Simulation summary

NiSi2 (space group No. 225), fluorite lattice, pulled along [111], free to deform laterally and in shear by RPBE -> true stress σ at a tensile strain of 1% 1.70 GPa, true stress σ at a tensile strain of 2.5% 4.24 GPa, true stress σ at a tensile strain of 5% 7.65 GPa, true stress σ at a tensile strain of 6.2% 8.20 GPa, true stress σ at a tensile strain of 7.5% 8.95 GPa, true stress σ at a tensile strain of 10% 11.8 GPa
ZnO (space group No. 186), wurtzite phase, tensile loading in the [2-1-10] direction under 4 GPa constant confining pressure, remaining stresses relaxed, stress and strain measured from the hydrostatically compressed state by DFT-PBEsol -> true stress σ at a tensile strain of 15% 13.1 GPa, true stress σ at a tensile strain of 16.4% 13.4 GPa, true stress σ at a tensile strain of 17.5% 13.2 GPa, true stress σ at a tensile strain of 17.8% 13.1 GPa, true stress σ at a tensile strain of 18.1% 12.3 GPa, true stress σ at a tensile strain of 18.8% -6.40 GPa
WC (space group No. 187), structure type WC, [0001] tensile test with a constant 2 GPa equal triaxial tensile prestress, otherwise relaxed, stress and strain zeroed after prestressing by DFT-r2SCAN (remark: past the first instability in r2SCAN) -> true stress σ at a tensile strain of 12.5% 82.5 GPa, true stress σ at a tensile strain of 15% 92.2 GPa, true stress σ at a tensile strain of 17.5% 99.9 GPa, true stress σ at a tensile strain of 20% 105.2 GPa, true stress σ at a tensile strain of 22.5% 108.3 GPa, true stress σ at a tensile strain of 25% 109.6 GPa
Ag (space group Fm-3m), in tension along [111], other stresses relaxed by DFT-PBEsol (remark: past the first instability in r2SCAN) -> true stress σ at a tensile strain of 25% 14.5 GPa, true stress σ at a tensile strain of 27.5% 13.6 GPa
Al2Pt (space group No. 225), CaF2-type, tensile loading along [111] at a fixed hydrostatic tensile stress of 2 GPa, remaining stresses relaxed, σ and ε referenced to the hydrostatic state by DFT-PBEsol -> true stress σ at a tensile strain of 1% 1.27 GPa, true stress σ at a tensile strain of 2.5% 2.96 GPa, true stress σ at a tensile strain of 5% 5.70 GPa, true stress σ at a tensile strain of 7.5% 8.21 GPa, true stress σ at a tensile strain of 10% 10.1 GPa, true stress σ at a tensile strain of 12.5% 11.6 GPa
Sn (space group No. 141), β-tin-type (A5) structure, tensile loading along [001] with all remaining stresses relaxed to zero by DFT-PBEsol (remark: past the first instability in r2SCAN) -> true stress σ at a tensile strain of 5% 3.03 GPa, true stress σ at a tensile strain of 7.5% 3.89 GPa, true stress σ at a tensile strain of 10% 4.47 GPa, true stress σ at a tensile strain of 12.5% 4.84 GPa, true stress σ at a tensile strain of 15% 5.04 GPa, true stress σ at a tensile strain of 16.2% 5.06 GPa
AlV2C (space group No. 194), MAX phase, uniaxial tension along [2-1-10], all other stress components relaxed by RPBE -> true stress σ at a tensile strain of 15% 26.4 GPa, true stress σ at a tensile strain of 17.5% 28.1 GPa
SnBaO3 (space group No. 221), cubic perovskite, ideal tensile test along [111], cell free to relax under zero stress in the other components by DFT-PBEsol (remark: past the first instability in r2SCAN) -> true stress σ at a tensile strain of 12.5% 22.5 GPa, true stress σ at a tensile strain of 15% 25.6 GPa, true stress σ at a tensile strain of 17.5% 28.2 GPa, true stress σ at a tensile strain of 20% 30.3 GPa, true stress σ at a tensile strain of 22.5% 31.6 GPa, true stress σ at a tensile strain of 25% 32.7 GPa
CaO (space group No. 225), tensile axis ∥ [110], all other σ_ij = 0 by DFT-PBEsol -> true stress σ at a tensile strain of 15% 19.9 GPa
ZnS (space group No. 216), tensile axis ∥ [100], all other σ_ij = 0 by RPBE (remark: past the first instability in r2SCAN) -> true stress σ at a tensile strain of 32.5% 20.9 GPa, true stress σ at a tensile strain of 35% 22.0 GPa, true stress σ at a tensile strain of 37.5% 22.9 GPa, true stress σ at a tensile strain of 40% 23.7 GPa, true stress σ at a tensile strain of 42.5% 24.2 GPa, true stress σ at a tensile strain of 45% 24.6 GPa
Mo (space group Im-3m), ordered alloy with Te on 1 of 16 Mo sites, neutral Mo15Te cell of symmetry Pm-3m, in tension along [100], other stresses relaxed by DFT-r2SCAN -> true stress σ at a tensile strain of 13.4% 23.6 GPa, true stress σ at a tensile strain of 15% 23.3 GPa, true stress σ at a tensile strain of 17.5% 20.6 GPa
ScAl3 (space group No. 221), L12-ordered, fully relaxed [210] tensile test by RPBE -> true stress σ at a tensile strain of 1% 1.60 GPa, true stress σ at a tensile strain of 2.5% 3.72 GPa, true stress σ at a tensile strain of 5% 6.34 GPa, true stress σ at a tensile strain of 7.5% 7.48 GPa, true stress σ at a tensile strain of 10% 8.54 GPa, true stress σ at a tensile strain of 12.5% 9.31 GPa
HfB2 (space group No. 191), AlB2 structure, under uniaxial tensile stress along [0001] by RPBE -> true stress σ at a tensile strain of 1% 3.82 GPa, true stress σ at a tensile strain of 2.5% 9.27 GPa, true stress σ at a tensile strain of 5% 17.7 GPa, true stress σ at a tensile strain of 7.5% 24.9 GPa, true stress σ at a tensile strain of 10% 31.2 GPa, true stress σ at a tensile strain of 12.5% 36.5 GPa
Cu (space group No. 225), tensile axis ∥ [211], all other σ_ij = 0 by DFT-r2SCAN (remark: past the first instability in r2SCAN) -> true stress σ at a tensile strain of 10% 12.1 GPa, true stress σ at a tensile strain of 12.5% 13.5 GPa, true stress σ at a tensile strain of 15% 14.4 GPa, true stress σ at a tensile strain of 17.5% 14.8 GPa, true stress σ at a tensile strain of 20% 15.0 GPa, true stress σ at a tensile strain of 22.5% 14.6 GPa
Ti5Si3 (space group No. 193), Mn5Si3 structure, under uniaxial tensile stress along [0001] by RPBE (remark: past the first instability in r2SCAN) -> true stress σ at a tensile strain of 10% 17.3 GPa, true stress σ at a tensile strain of 12.5% 19.6 GPa, true stress σ at a tensile strain of 15% 21.2 GPa, true stress σ at a tensile strain of 17.5% 22.2 GPa, true stress σ at a tensile strain of 20% 22.7 GPa, true stress σ at a tensile strain of 22.5% 22.8 GPa
BeSe (space group No. 216), tensile axis ∥ [111], all other σ_ij = 0 by DFT-PBEsol -> true stress σ at a tensile strain of 1% 1.55 GPa, true stress σ at a tensile strain of 2.5% 3.76 GPa, true stress σ at a tensile strain of 5% 7.15 GPa, true stress σ at a tensile strain of 7.5% 10.0 GPa, true stress σ at a tensile strain of 10% 12.3 GPa, true stress σ at a tensile strain of 12.5% 13.7 GPa
Al3Ni2 (space group No. 164), Ni2Al3-type (D5₁₃), [2-1-10] uniaxial-stress tension by DFT-PBEsol -> true stress σ at a tensile strain of 1% 2.20 GPa, true stress σ at a tensile strain of 2.5% 5.37 GPa, true stress σ at a tensile strain of 5% 10.3 GPa, true stress σ at a tensile strain of 7.5% 14.6 GPa, true stress σ at a tensile strain of 10% 18.2 GPa, true stress σ at a tensile strain of 12.5% 21.0 GPa
GeTe (space group No. 160), polar rhombohedral, pulled along [10-11], all other stress components relaxed to zero by RPBE -> true stress σ at a tensile strain of 12.5% 0.78 GPa
Co (space group No. 194), tensile axis ∥ [10-10], all other σ_ij = 0 by DFT-r2SCAN (remark: past the first instability in PBEsol) -> true stress σ at a tensile strain of 12.5% 19.6 GPa, true stress σ at a tensile strain of 13.1% 19.8 GPa, true stress σ at a tensile strain of 13.8% 20.1 GPa, true stress σ at a tensile strain of 14.4% 20.4 GPa, true stress σ at a tensile strain of 15% 20.8 GPa, true stress σ at a tensile strain of 15.6% 21.1 GPa
Si3N4 (space group P31c), α-Si3N4-type structure, in tension along [0001], other stresses relaxed by RPBE -> true stress σ at a tensile strain of 15% 42.7 GPa, true stress σ at a tensile strain of 17.5% 46.9 GPa, true stress σ at a tensile strain of 20% 50.0 GPa, true stress σ at a tensile strain of 22.5% 52.3 GPa, true stress σ at a tensile strain of 24.3% 53.0 GPa, true stress σ at a tensile strain of 25% 53.1 GPa
AlCo (space group No. 221), relaxed [100] tensile loading at a fixed hydrostatic pressure of 4 GPa, with the pressurized crystal as the stress and strain reference by DFT-r2SCAN (remark: run without spin, though a magnetic state lies lower at the highest stress; past the first instability in r2SCAN) -> true stress σ at a tensile strain of 27.5% 26.5 GPa, true stress σ at a tensile strain of 30% 28.5 GPa, true stress σ at a tensile strain of 32.5% 31.0 GPa, true stress σ at a tensile strain of 35% 33.9 GPa, true stress σ at a tensile strain of 37.5% 36.8 GPa, true stress σ at a tensile strain of 40% 39.5 GPa
InP (space group No. 186), wurtzite-type, stretched along [10-10] with transverse and shear stresses relaxed to zero by RPBE -> true stress σ at a tensile strain of 15% 9.10 GPa, true stress σ at a tensile strain of 16.4% 9.20 GPa, true stress σ at a tensile strain of 17.5% 9.13 GPa, true stress σ at a tensile strain of 18.8% 8.83 GPa, true stress σ at a tensile strain of 20% 8.11 GPa
V (space group No. 229), tensile axis ∥ [100], all other σ_ij = 0 by DFT-PBEsol (remark: past the first instability in r2SCAN) -> true stress σ at a tensile strain of 7.5% 12.2 GPa, true stress σ at a tensile strain of 10% 15.1 GPa, true stress σ at a tensile strain of 12.5% 17.6 GPa, true stress σ at a tensile strain of 15% 19.3 GPa, true stress σ at a tensile strain of 17.5% 19.8 GPa, true stress σ at a tensile strain of 20% 19.1 GPa
Al3Ta (space group No. 139), D022 structure, uniaxial tension along [100] at a constant hydrostatic pressure of 8 GPa, all other stress components relaxed, stress and strain measured from the hydrostatic state by RPBE (remark: past the first instability in r2SCAN) -> true stress σ at a tensile strain of 13.8% 22.5 GPa, true stress σ at a tensile strain of 14.4% 22.2 GPa, true stress σ at a tensile strain of 15% 21.0 GPa